Simulation summary

Calculations on LiFeP2O7 in C2 with r²SCAN+U yield a Vzz(Li) of 0.191 ×10²¹ V/m², an asymmetry parameter of the electric field gradient at Li of 0.67, an abs(CQ) for Li of 0.185 MHz, a highest-frequency Li NQR line of 0.099 MHz, a Vzz(Fe) of 2.60 ×10²¹ V/m² and an asymmetry parameter of the electric field gradient at Fe of 0.23.

Calculations on RbClF2 in P63/mmc with r²SCAN yield a conduction-band effective mass of 1.60 m0.

With r²SCAN+rVV10, we obtain for the tungsten molybdenum telluride WMoTe4 in Cmm2, orthorhombic a formation enthalpy of -0.19 eV per atom.

With r²SCAN, we obtain for Ca2ZnWO6 in C2/m a B0 of 155 GPa.

Calculations on intermetallic Ba2CaIn2Bi4 in C2/m, monoclinic with r²SCAN+rVV10 yield an occupied Bi 6s band centre relative to EF of -11.15 eV, a number of electrons in occupied 6p states per Bi atom of 4.0 and an occupied Bi 6p band centre relative to EF of -2.53 eV.

Calculations on the strontium calcium tantalum oxide Sr2CaTaO6 in P21/c, monoclinic with r²SCAN yield a shear modulus μ of 56.0 GPa, an elastic modulus of 145 GPa, a Poisson's coefficient ν of 0.29, a mass density of 5.70 g/cm^3, a bulk modulus −V(∂P/∂V) of 116 GPa and a universal anisotropy index (5G_V/GR + KV/KR − 6) of 0.16.

Calculations on PdP2 in C2/c with r²SCAN yield a number of electrons in occupied 4d states per Pd atom of 9.1, an occupied Pd 4d band centre relative to the VBM of -3.44 eV, a number of electrons in occupied 3p states per P atom of 3.4 and an occupied P 3p band centre relative to the VBM of -4.29 eV.

With HSE, we obtain for the barium zirconium titanium oxide Ba8ZrTi7O24 in I4mm, tetragonal a theoretical E_gap of 3.34 eV.